Computed values

Formula  Space group  Case  Method  Computed band gap [eV]  experiment
trigonal InSc2N3  #164  -2.4% biaxial strain in the (0001) plane  evGW@r²SCAN  2.22  -
BaMgPd2Ag2  P-3m1  -  DFT (PBEsol)  0.00  -
Na3As-type Na3Sb  -  -  rSCAN  0.89  band gap = 1.1 eV (α)
rhombohedral Sr4P2HBr  #166  -  hybrid DFT (HSE06)  2.28  -